Q: What does optB88-vdW//rev-vdW-DF2 give for the reaction cyclo[C(CH3)N(CH3)SiN(CH3)]* → SiN(C(CH3)(NCH3))(CH3)* on Ru(10-11) (remark: the same calculation in rev-vdW-DF2 missed its lab check)?
A: The Ea from the adsorbed reactant is 0.18 eV.

Q: What does r2SCAN give for ZnO (P63mc) with B on 6.25% of the Zn sites (2.6×10²¹ cm⁻³) (periodic array of neutral dopants, at the undoped r2SCAN lattice) (remark: not checked against measurements)?
A: The Δ(EF − E_CBM) on switching on spin-orbit coupling for the pristine host in the rigid-band approximation (RBA) at the same n-type carrier density is 0.000 eV.

Q: What does r²SCAN ΔSCF on r²SCAN+rVV10 geometries give for a surface N atom (bonded to 3 H and Si; donating an H bond to Cl, donating an H bond to N; 0.1 Å below the adsorbate-free surface's top heavy atom) beside reacted Cl2 (split into Cl (on Si) and Cl (with no bond to the surface)) on dimerized Si(100) (2×1) fully covered by NH2/H pairs, one per dimer, with the NH2 groups in line along one side of the row (surface concentration Γ = 0.85 nm⁻²) (remark: other products may be lower)?
A: The N 1s BE (vs. E_vac of the adsorbate-free surface, one-point calibration to experiment) is 404.54 eV.

Task: estimate the r²SCAN + a Boltzmann size-effect model result for orthorhombic Ni3Sn (space group Pmmn) ((100) top surface, in-plane current perpendicular to [001], single crystal, fully diffuse surfaces, setting with a < b) (remark: not checked against measurements; its bulk resistivity comes from a calculation that missed its lab check).
Answer: film resistivity ρ at t = 5 nm, T = 295 K 18.0 micro-ohm cm, film resistivity ρ at t = 10 nm, T = 295 K 14.4 micro-ohm cm and film resistivity ρ at t = 20 nm, T = 295 K 12.1 micro-ohm cm